First-principles data

crystal & symmetry & theory & result \\
\hline
Rb2Pu2O7 & Imma & r2SCAN+U & electrons per atom (filled shells, O 2p) 4.5; band centre from the valence band top (filled shells, O 2p) -3.03 eV \\
C3H8CoN2O6 & P212121 & HSE06 & theoretical least direct gap 4.84 eV \\
BiICl4 & C2/c & r2SCAN+rVV10 shifted to the HSE06 gap & onset of direct absorption at 1 per μm 3.36 eV; theoretical onset above band gap 0.20 eV; onset of direct absorption at 10 per μm 3.67 eV; direct absorption at 589 nm 0.00 per μm; efficiency of an ideal solar cell 0.5 μm thick by direct absorption 1.9 % \\
C$_{12}$H$_{14}$Br$_{2}$N$_{2}$PdS & P$\bar{1}$, no. 2 & r2SCAN+rVV10 & nearest neighbours (H–C) 1.08 Å; nearest neighbours (N–C) 1.35 Å; nearest neighbours (C–C) 1.36 Å; nearest neighbours (C–S) 1.79 Å; nearest neighbours (Pd–C) 1.96 Å; nearest neighbours (Pd–Br) 2.48 Å \\
Na2Cu4S3 & C2/m & r²SCAN & electron density of states mass 0.40 m_e; effective density of conduction states at 300 K 6.3e+18 per cm³; distance to the next conduction band 1.31 eV; hole mass 0.50 m_e; hole density of states mass 1.1 m_e; effective density of valence states at 300 K 2.7e+19 per cm³ \\
Sr$_{2}$NCl (strontium nitride chloride) & R$\bar{3}$m, no. 166 & r²SCAN & mean Bader basin volume (Sr) 18.9 Å³; mean Bader basin volume (N) 22.6 Å³; mean Bader basin volume (Cl) 31.6 Å³ \\
B$_{2}$S$_{2}$O$_{9}$ & C2, no. 5 & r2SCAN+rVV10 & mean electron effective mass 0.65 electron masses \\
AcAgSeS & R-3m & r2SCAN+rVV10 & mean Bader charge (Ag) 0.30 e; mean Bader charge (Ac) 2.04 e; mean Bader charge (Se) -1.01 e; mean Bader charge (S) -1.34 e \\
VOF (vanadium(III) oxyfluoride) & Ama2, no. 40 & HSE06 & sizes of the largest moments within atomic spheres (V) 1.52 μB \\
Cs2TlCa2Cl7 & I4/mmm & r2SCAN+rVV10 & mean Bader basin volume (Cs) 39.3 Å³; mean Bader basin volume (Tl) 35.1 Å³; mean Bader basin volume (Ca) 12.4 Å³; mean Bader basin volume (Cl) 34.3 Å³ \\
LaAl$_{2}$ (lanthanum dialuminide) & P6$_{3}$/mmc, no. 194 & r²SCAN & resistivity times mean free path along worst axis 17.2 ×10⁻¹⁶ Ω m² \\
Sc$_{6}$NiSe$_{2}$ & P$\bar{6}$2m, no. 189 & r²SCAN & shear modulus 41.8 GPa; Young's modulus 107 GPa; Poisson ratio 0.28; density 4.58 g/cm³; hydrostatic bulk modulus 81.0 GPa; universal anisotropy index 0.80 \\